SrLaAg₂As₂ (strontium lanthanum silver arsenide) [P-3m1], constrained to the SrLaAg₂Sb₂ lattice by r2SCAN meta-GGA → average nearest-neighbor distance 2.971 Å, mean distance d_avg of the 3 nearest atoms from the As site 2.736 Å
GeNb3C3Sn [Pmm2], +1.5% biaxial strain in the (001) plane, other dimensions held by r²SCAN+rVV10 → average nearest-neighbor distance 2.167 Å, minimum first-shell distance around C 2.044 Å, d_max from C to its first coordination shell 2.198 Å
SrGeAs₂O₈ [C2/m], constrained to the SrGeP₂O₈ lattice by r2SCAN meta-GGA → average nearest-neighbor distance 1.757 Å
In₃Ga₄P₆As [R3m], constrained to the In₃Al₄P₆As lattice by r2SCAN meta-GGA → average nearest-neighbor distance 2.414 Å, mean distance d_avg of the 4 nearest atoms from the Ga site 2.421 Å